## Ba2Bi2Se5 [No. 164]
r2SCAN+rVV10 results
G-modulus: 20.6 GPa
Young's modulus: 52.1 GPa
Poisson's ratio ν: 0.27
volumetric mass density: 6.30 g/cm³
bulk modulus under hydrostatic loading: 36.2 GPa
universal anisotropy index A^U: 1.8

## V2W2Mo5 [No. 2]
r2SCAN meta-GGA results
G-modulus: 118 GPa
Young's modulus: 309 GPa
Poisson's ratio ν: 0.31
volumetric mass density: 11.5 g/cm³
bulk modulus under hydrostatic loading: 267 GPa
universal anisotropy index A^U: 0.25

## GeO2N [No. 10]
r2SCAN+rVV10 results
G-modulus: 22.8 GPa
Young's modulus: 57.6 GPa
Poisson's ratio ν: 0.26
volumetric mass density: 3.83 g/cm³
bulk modulus under hydrostatic loading: 22.3 GPa
universal anisotropy index A^U: 17

## La2Rh3Ga [No. 166]
r2SCAN meta-GGA results
G-modulus: 41.2 GPa
Young's modulus: 111 GPa
Poisson's ratio ν: 0.35
volumetric mass density: 9.53 g/cm³
bulk modulus under hydrostatic loading: 118 GPa
universal anisotropy index A^U: 1.3

## MgCu4Sn [No. 216]
r2SCAN meta-GGA results
G-modulus: 64.6 GPa
Young's modulus: 164 GPa
Poisson's ratio ν: 0.27
volumetric mass density: 7.73 g/cm³
bulk modulus under hydrostatic loading: 116 GPa
universal anisotropy index A^U: 0.06

## CaMg3Si4O12 [No. 5]
r2SCAN meta-GGA results
G-modulus: 66.1 GPa
Young's modulus: 163 GPa
Poisson's ratio ν: 0.24
volumetric mass density: 3.20 g/cm³
bulk modulus under hydrostatic loading: 94.1 GPa
universal anisotropy index A^U: 0.98

## BaAl3Si [No. 107]
r2SCAN meta-GGA results
G-modulus: 39.2 GPa
Young's modulus: 96.2 GPa
Poisson's ratio ν: 0.23
volumetric mass density: 3.64 g/cm³
bulk modulus under hydrostatic loading: 58.0 GPa
universal anisotropy index A^U: 0.86

## TiVAl [C2/m]
r2SCAN meta-GGA results
G-modulus: 71.0 GPa
Young's modulus: 178 GPa
Poisson's ratio ν: 0.25
volumetric mass density: 4.44 g/cm³
bulk modulus under hydrostatic loading: 120 GPa
universal anisotropy index A^U: 1.6